Computed values

Formula	Space group	measured	Theory	Result
CsNaRhH5	Pma2	-	r²SCAN	volume 14.7 Å³/atom
Cu3PSe4	Pmn2_1	-	r²SCAN	density-of-states mass of the electrons 0.11 mₑ; electron mass in the lightest direction 0.11 mₑ; electron mass in the heaviest direction 0.16 mₑ; electrons' distance to the next band at their edge 0.45 eV; density-of-states mass of the holes 0.87 mₑ; hole mass in the lightest direction 0.35 mₑ
SrCu2O2	I4_1/amd	density 5.51 g/cm³ (single crystal, direct density measurement)	r²SCAN	density 5.61 g/cm³; cohesive energy 4.58 eV/atom
Sn2TeI2	R-3m	-	HSE	theoretical band gap 1.24 eV